{"compound": "Al5GeH18", "space_group": "No. 8", "system": "intermediate pair", "method": "GGA-PBE", "remark": "doubtful: it includes the strain energy of another functional's geometry", "energy of the pair relative to the two isolated defects [eV]": -0.513}